Computed values

yttrium aluminum garnet (Y3Al5O12); r2SCAN+U, at the excited state's structure; depth of Ce³⁺'s 5d level below the conduction band 0.71 eV
GdScO3 (Pnma); PBEsol, at the excited state's structure; depth of Ce³⁺'s 5d level below the conduction band 0.47 eV